Calculated properties

- AlCOSc in P6₃mc: r2SCAN meta-GGA formation energy per atom -1.98 eV per atom
- Al₅As₄Ga₃Sb₄ in R3m: PBEsol+D3(BJ) (remark: doubtful: it includes the strain energy of another functional's geometry) formation energy per atom -0.13 eV per atom
- NaLiBe2Sb2 in P-3m1: PET-OMAD-S (machine-learned potential) formation energy per atom -0.20 eV per atom
- MoTi₂Zn in P4/mmm: DFT-LDA formation energy per atom -0.23 eV per atom
- N₄NbTiZr₂ in Pmm2: r2SCAN meta-GGA formation energy per atom -1.71 eV per atom
- Al₂NiRuTi₂ in P6̄m2: PET-OMat-S (machine-learned potential) formation energy per atom -0.50 eV per atom
- BiI₆K₂Li in R3: PET-MAD-S 1.6 (machine-learned potential) formation energy per atom -1.31 eV per atom
- NaAgPtF6 in P312: r2SCAN meta-GGA formation energy per atom -1.84 eV per atom
- As₂Ca₃P in P6̄2m: rVV10 (remark: doubtful: it includes the strain energy of another functional's geometry) formation energy per atom -1.11 eV per atom
- CaSnTe₂ in P4/mmm: r2SCAN meta-GGA formation energy per atom -1.09 eV per atom
- AgInSnZr in Pmmm: PET-OMAD-S (machine-learned potential) formation energy per atom -0.33 eV per atom
- ZrCr2Mn in F-43m: optB88-vdW formation energy per atom 0.13 eV per atom
- HgSe₂Sn in P6₃mc: vdW-DF2 formation energy per atom -0.13 eV per atom
- Ti2SSeTe2 in Pm: r²SCAN+rVV10 formation energy per atom -1.16 eV per atom
- PPd₂ in Fm3̄m: RPA@r²SCAN formation energy per atom -0.35 eV per atom
- Ag₅Ge in C2/m: BLYP formation energy per atom 0.10 eV per atom
- SnSSe in Cc: LAK formation energy per atom -0.44 eV per atom
- BaNNbO₂ in P4mm: r2SCAN meta-GGA formation energy per atom -2.58 eV per atom
- GaNbO₄ in C2/m: DFT-LDA (remark: doubtful: it includes the strain energy of another functional's geometry) formation energy per atom -2.62 eV per atom
- CuFe₂Pd₃ in P4/mmm: DFT (PBEsol) formation energy per atom -0.06 eV per atom
- Au₂Sn in P4/nmm: r2SCAN meta-GGA formation energy per atom -0.07 eV per atom
- AgAuGe₂S₄Se₂ in Cm: rVV10 formation energy per atom -0.20 eV per atom
- BiBr₆Rh in C2: r²SCAN+D3(BJ) formation energy per atom -0.87 eV per atom
- MnFeNiGa in F-43m: RPA@PBEsol (remark: doubtful: it includes the strain energy of another functional's geometry) formation energy per atom -0.19 eV per atom